Computed values

Within DFT (PBEsol), Al7P3As2Sb2 [R3m, rhombohedral] is found to have a Voigt–Reuss–Hill shear modulus of 37.49 GPa, a polycrystalline Young's modulus (Hill) of 95.46 GPa, an elastic constant C11 of 126.6 GPa, an elastic constant C12 of 44.07 GPa and an elastic constant C13 of 37.71 GPa. Within Stillinger-Weber (force field), CdZnS2 [P3m1, trigonal] (with the lattice vectors of CdZnSe2) is found to have a Voigt–Reuss–Hill shear modulus of 36.33 GPa, a polycrystalline Young's modulus (Hill) of 88.38 GPa, an elastic constant C11 of 106.2 GPa, an elastic constant C12 of 29.90 GPa, an elastic constant C13 of 22.88 GPa and an elastic constant C33 of 104.2 GPa. LaNi2Ge2 [I4/mmm] was studied in DFT (PBE), where its density equals 7.559 g/cm^3, its mean distance to the closest neighbouring atom equals 2.569 Å, its unit-cell edge length a equals 4.217 Å, its unit-cell parameter c equals 9.919 Å and its mean bond length between the Ge site and its 5 nearest neighbours equals 2.454 Å. As measured, LaNi2Ge2 (I4/mmm) has a = 4.187, c = 9.918 Å (CeAl2Ga2 type). Within DFT (PBEsol), GeSiCSn [Pmm2, orthorhombic] (at 5 GPa) is found to have a volume of 17.0 Å^3/atom. Within DFT (PBE), CuTi4AlSe8 [F-43m, cubic] is found to have a net magnetic moment μ of 0.17 μ_B/atom. Within HSE06@PBE, MgPbO2 [P4/nmm, tetragonal] is found to have a calculated bandgap energy of 2.85 eV. Ta6CAsN4 [Pm, monoclinic] was studied in revPBE, where its DOS near EF (about ±0.4 eV) equals 0.206 states/eV per atom. Within r2SCAN meta-GGA, BaSrTa2O6 [Amm2, orthorhombic] (remark: doubtful) is found to have a density of states at the Fermi energy of 0.251 states/eV per atom. SnSi3O8 [C2, monoclinic] (under biaxial strain of +2% in the (001) plane) was studied in HSE06@PBE, where its calculated bandgap energy equals 5.24 eV. Within DFT (PBE), Na2ZnSi2O6 [Fdd2, orthorhombic] (remark: doubtful: the differences between the cells may be largely numerical noise or rounding) is found to have a conduction-band effective mass of 0.47 m_e. Within DFT (PBEsol), rock salt YBi [Fm-3m, cubic] is found to have a DOS near EF (about ±0.2 eV) of 0.153 states/eV per atom, an avg. Fermi velocity vF of 7.386 10⁵ m/s, a Voigt–Reuss–Hill shear modulus of 33.73 GPa, a polycrystalline Young's modulus (Hill) of 85.14 GPa, an elastic constant C11 of 146.9 GPa and an elastic constant C12 of 16.08 GPa. Within DFT (PBEsol), MnFe3 [P4/mmm, tetragonal] (under biaxial strain of +3% in the (100) plane) is found to have a DOS near EF (about ±0.2 eV) of 0.991 states/eV per atom, an avg. Fermi velocity vF of 2.619 10⁵ m/s, a spin polarisation of the electronic states near the Fermi level of 40.02 %, a highest spin magnetic moment among all atomic sites of 2.370 μ_B, a strain energy per atom of 17.14 meV atom⁻¹ and an average in-plane stress (tensile positive) of 8.314 GPa. Within rev-vdW-DF2, Pd2Se3S [P21, monoclinic] (under biaxial strain of -1.5% in the (001) plane) is found to have a unit-cell edge length a of 5.797 Å, a lattice constant b of 5.701 Å, a unit-cell parameter c of 7.566 Å, a density of 6.399 g/cm^3, a mean distance to the closest neighbouring atom of 2.363 Å and a shortest center-to-vertex distance in the Se coordination polyhedron of 2.273 Å. Within DFT (PBEsol), InScO3 [P63/mmc, hexagonal] is found to have a volume of 12.8 Å^3/atom. Within PET-OMat-S (machine-learned potential), NiAuZn2Ge2 [R3m, rhombohedral] is found to have a formation enthalpy of -0.13 eV/atom. FeHg13 [C2/m] was studied in r2SCAN meta-GGA, where its net magnetic moment μ equals 0.21 μ_B/atom. Sn2Ge2SeS2Te [Pm, monoclinic] (+1.6% strain along the [001] axis, no transverse cell relaxation) was studied in DFT-LDA, where its conduction-band effective mass equals 0.43 m_e. Within DFT (PBEsol), Sr2ZrTiO6 [I4/m, tetragonal] (under biaxial strain of +0.75% in the (100) plane) is found to have a strain energy per atom of 1.361 meV atom⁻¹ and an average in-plane stress (tensile positive) of 2.492 GPa. Within DFT (PBEsol), GaAl2N3 [P-3m1, trigonal] (under biaxial strain of +2.4% in the (10-10) plane) is found to have an εs of 35.2. Within LAK, SrCaSn2O6 [I-42m, tetragonal] is found to have a conduction-band effective mass of 0.32 m_e. Ge3Si3N8 [R3] (-1% biaxial strain in the (0001) plane) was studied in DFT (PBE), where its unit-cell edge length a equals 9.351 Å, its unit-cell parameter c equals 5.828 Å, its density equals 4.675 g/cm^3, its mean distance to the closest neighbouring atom equals 1.767 Å, its shortest center-to-vertex distance in the N coordination polyhedron equals 1.736 Å and its longest center-to-vertex distance in the N coordination polyhedron equals 1.869 Å. SnSeTe [R3m, rhombohedral] was studied in PBE+D3(BJ), where its volume equals 27.2 Å^3/atom. Li3Co2VO6 [C2/m, monoclinic] was studied in DFT (PBEsol), where its unit-cell edge length a equals 14.73 Å, its lattice constant b equals 2.831 Å, its unit-cell parameter c equals 4.978 Å, its density equals 4.842 g/cm^3, its mean distance to the closest neighbouring atom equals 1.963 Å and its ∠(a, c) of the conventional cell equals 109.3 deg. Within DFT (PBEsol), CoAg2Cu [P2/m, monoclinic] is found to have a formation enthalpy of 0.35 eV/atom.